Calculated properties

Calculations on the gas-phase reaction AsH2(tBu) + H2O → AsH2(OH) + isobutane with PBE0-D3(BJ) (remark: not checked against measurements) yield an enthalpy change of the reaction at 298 K of 9.8 kJ/mol and a ΔrS(298 K, 1 bar) of 12 J/(mol K).